Computed values

GaN, (110) film, about 8 Å thick
functional: vdW-DF3-opt1
computed band gap: 0.00 eV

Ti-Ta compound Ti2Ta, (10-11)-oriented slab, about 9 Å thick
functional: HSE06
computed band gap: 0.00 eV

Ti-Co-Ni compound Ti3CoNi2 (space group Immm)
functional: GGA-PBEsol
computed band gap: 0.00 eV

MoCo5 (space group P-62m), (10-10) surface, 15.1 Å film
functional: GGA-PBEsol
computed band gap: 0.00 eV

Hf3Zr2C5 (space group I4/mmm), (110) surface, 4.6 Å film
functional: HSE06
computed band gap: 0.00 eV

(100)-oriented Cs2TiBr5I surface (space group I4mm), 11.5 Å film
functional: HSE06
computed band gap: 2.43 eV

MgGa2SiAs4 (space group I-42m)
functional: GGA-PBEsol
computed band gap: 0.70 eV

Hf2Ni2Ga (space group P4/mbm), (101) surface, 11.8 Å film
functional: r2SCAN-L
computed band gap: 0.00 eV

OsRuP4 (osmium ruthenium phosphide) (space group P2/m), (110) surface plane, 12.6 Å film
functional: HSEsol+SOC
computed band gap: 0.00 eV

Ca2CdAsBi (space group Cmc21), (110) surface, 8.6 Å film
functional: HSE06
computed band gap: 0.79 eV

(010)-oriented Cs2Li3At5 surface (space group C2/m), 7.2 Å film
functional: HSE06
computed band gap: 3.63 eV

Na2TiF6 (space group P-31m)
functional: PBE0
computed band gap: 8.10 eV

CdHg3S4 (space group Pm-3m)
functional: mTASK
computed band gap: 0.00 eV

Mn4OsSi (manganese osmium silicide) (space group P2/m)
functional: HSE06
computed band gap: 0.00 eV

Zr-Ti-Zn compound Zr4TiZn (space group Cmmm), (010) surface plane, 12.9 Å film
functional: HISS
computed band gap: 0.00 eV

(100)-oriented lutetium scandium oxide surface (space group Pnma), 5.6 Å film
functional: HSE06
computed band gap: 4.23 eV

RuZn2Si (ruthenium zinc silicide) (space group P63/mmc)
functional: r2SCAN+SOC
computed band gap: 0.00 eV

YCuBi2 (space group P4/nmm), (100) surface, 9.0 Å film
functional: LDA
computed band gap: 0.00 eV

HgPb2Br4 (space group C2/m), (001) surface, 14.4 Å film
functional: SOGGA
computed band gap: 2.15 eV

Nb-Al compound Nb5Al3, (101)-oriented slab, about 11 Å thick, with Ta for the outermost Nb
functional: HSE06
computed band gap: 0.00 eV

Zr6Al2InN3 (zirconium aluminum indium nitride) (space group Cmcm)
functional: HSEsol
computed band gap: 0.00 eV

YCo2AlC (space group Cmcm)
functional: HSE06
computed band gap: 0.00 eV

Na3Ba3As2Bi, (10-10) film, about 7 Å thick (on the ordered crystal's own axes)
functional: HSE06
computed band gap: 0.55 eV

CsKO8BrCl (space group R3m)
functional: MN12-SX
computed band gap: 6.19 eV

V-W compound V3W5 (space group P4/mmm), (110) surface plane, 4.4 Å film
functional: HISS
computed band gap: 0.00 eV

BaAg4Sb2 (space group P42/mnm), (100) surface, 12.7 Å film
functional: r²SCAN
computed band gap: 0.00 eV

Ca3Y3AsP2S3 (space group Cm)
functional: TASK
computed band gap: 1.44 eV

(010)-oriented Mg3Se2Te surface (space group Cc), 13.0 Å film
functional: LDA
computed band gap: 2.48 eV

Na5LiO6 (sodium lithium oxide) (space group R32)
functional: GGA-PBEsol
computed band gap: 1.55 eV

MoRu2Al (space group P4/mmm), (110) surface, 6.3 Å film
functional: HSE06
computed band gap: 0.00 eV

Ta-Nb compound Ta8Nb3 (space group C2/m), (001) surface plane, 10.9 Å film
functional: HSE06
computed band gap: 0.00 eV

Cu2AgAuGa4O8 (space group C2/m)
functional: HSE06
computed band gap: 2.06 eV